First-principles data

Q: What does r²SCAN+rVV10 give for the reaction N-SiH2(NHtBu)* + N → N-SiH(NHtBu)* + NH (hydrogen abstraction by a radical; following N-H* + SiH2(NHtBu)2 → N-SiH2(NHtBu)* + tBuNH2; the grafted Si is bonded to one NH of the surface) on (0001)-oriented beta-Si3N4 with surface concentrations of 6.0 NH2/nm2 and 6.0 NH/nm2 (simulation box cross-sectional area: 1.50 nm2)?
A: The zero-point correction to the activation barrier (from the adsorbed state) is -0.12 eV, the zero-point correction to the transition-state energy (relative to the separated reactants) is -0.11 eV and the zero-point correction to the reaction energy (from the separated reactants to the separated products) is -0.06 eV.

Q: What does r²SCAN+rVV10 give for the etch step (*Ge)GeF3 + HCl(g) → *GeH + GeClF3(g) (HCl breaking the last Ge-Ge back bond; once the site has reacted with 2 HF) on hydrogen-terminated germanium (111) with one Ge-H bond per top-layer atom (simulation box with 1.25 nm² in-plane area)?
A: The zero-point correction to the activation barrier (from the adsorbed state) is -0.09 eV, the zero-point correction to the transition-state energy (relative to the separated reactants) is -0.04 eV and the zero-point correction to the adsorption energy before reaction is 0.04 eV.

Q: What does r²SCAN+rVV10 give for the reaction O-Sb(NMe2)2* + H2S → O-Sb(NMe2)(SH)* + HNMe2 (co-reactant's ligand exchange; following O-H* + Sb(NMe2)3 → O-Sb(NMe2)2* + HNMe2; the grafted Sb is bonded to one O of the surface) on hydroxylated α-cristobalite SiO2(101) with 4.9 single silanols per nm² (slab model with a 1.63 nm² lateral cell)?
A: The zero-point correction to the activation barrier (from the adsorbed state) is -0.04 eV, the zero-point correction to the transition-state energy (relative to the separated reactants) is 0.03 eV, the zero-point correction to the adsorption energy before reaction is 0.07 eV and the zero-point correction to the reaction energy (from the separated reactants to the separated products) is 0.13 eV.

Q: What does r²SCAN+rVV10 give for the reaction O-H* + Sn(NEtMe)4 → O-Sn(NEtMe)3* + HNEtMe (first ligand exchange) on hydroxylated rutile-SnO2(110) carrying 4.7 terminal OH nm⁻² and 4.7 bridging OH nm⁻² (slab model with a 1.29 nm² lateral cell) (remark: crowded by its periodic images; other bonds change too; sensitive to the slab's thickness)?
A: The zero-point correction to the activation barrier (from the adsorbed state) is -0.05 eV and the zero-point correction to the transition-state energy (relative to the separated reactants) is -0.03 eV.

Task: estimate the r²SCAN+rVV10 result for the etch step *NH2 + *NH → *N + NH3(g) (NH3 forming from NH2 and a neighbouring NH; once the site has reacted with 3 HBr) on bare AlN(10-10) (0.93 nm² cell) (remark: the initial surface may have a lower form).
Answer: zero-point correction to the activation barrier -0.16 eV and zero-point correction to the reaction energy (to the separated products) -0.14 eV

Task: estimate the r²SCAN+rVV10 result for the reaction F* + H* → HF(g) (recombinative desorption) at two top atoms that face each other across a trough (Ge-F and Ge-H) on otherwise H-covered Si(110) (1.25 nm² cell).
Answer: zero-point correction to the activation barrier 0.00 eV and zero-point correction to the reaction energy (to the separated products) -0.02 eV

Task: estimate the r²SCAN+rVV10 result for the reaction O-H* + Si3H8 → O-SiH2(SiH3)* + SiH4 (first ligand exchange) on hydroxylated α-Al2O3(0001) (15.3 bridging OH nm⁻²) (simulation box cross-sectional area: 1.37 nm2).
Answer: zero-point correction to the activation barrier (from the adsorbed state) -0.08 eV, zero-point correction to the transition-state energy (relative to the separated reactants) -0.04 eV, zero-point correction to the adsorption energy before reaction 0.04 eV and zero-point correction to the reaction energy (from the separated reactants to the separated products) -0.09 eV

Q: What does r²SCAN+rVV10 give for the etch step F2(g) → 2 F (together on a further Si), with the surface's Si-Si and Si-H parted, and Si-H formed (the first reaction of F2 near the Si-Si dimer bond of (*Si)2(*SiH)SiF) on H-terminated Si(100)-(2×1), one H per dimer atom (periodic surface cell, 1.18 nm² in area) (remark: the saddle may be that of another motion)?
A: The zero-point correction to the activation barrier (from the adsorbed state) is -0.01 eV and the zero-point correction to the transition-state energy (relative to the separated reactants) is -0.01 eV.

Task: estimate the r²SCAN+rVV10 result for the reaction CH3Cl(g) → CH3* + Cl* (dissociative adsorption) at two neighbouring atoms of a step's edge (bare C and bare C) on H-covered 4H-SiC(0001) with bilayer steps, apart from the reacting sites (slab model with a 2.62 nm² lateral cell).
Answer: zero-point correction to the activation barrier (from the adsorbed state) -0.06 eV, zero-point correction to the transition-state energy (relative to the separated reactants) -0.04 eV, zero-point correction to the adsorption energy before reaction 0.02 eV and zero-point correction to the reaction energy (from the separated reactants to the product) 0.11 eV